DFT results

thortveitite-type Sc₂Ge₂O₇ by DFT (r2SCAN) => volume per atom 12.5 Å^3/atom
La2O [Fd-3m] by DFT (r2SCAN) => maximum atomic magnetic moment μ_max 0.12 μB, magnetization 0.18 T, absolute spin polarisation at the Fermi level 9 %
orthorhombic YMn₂GeC [Cmcm, #63] by DFT (r2SCAN) => formation energy -0.45 eV/atom
monoclinic Ca₂ZrSi₄O₁₂ [P2₁/m, #11] by DFT (r2SCAN) => volume per atom 13.5 Å^3/atom